First-principles data

Rh(CH2CHCH2)(CO)2 adsorbate on the RhAl(110) slab with mixed Al–Rh termination and a pre-existing adlayer of 4.0 Al(CH3) units per nm², 1.01 nm² surface supercell
functional: rev-vdW-DF2
remark: an adsorbed state may be short-lived
minimum bond length from adsorbed-species rhodium to surface aluminum: 2.56 Å
shortest bond from adsorbate Rh to surface Rh: 2.79 Å
minimum bond length from adsorbed-species carbon to surface rhodium: 1.95 Å
maximum Rh-C bond length within the adsorbate: 2.19 Å
carbon–carbon bond length in the adsorbate: 1.41 Å
adsorbate C–O bond length: 1.19 Å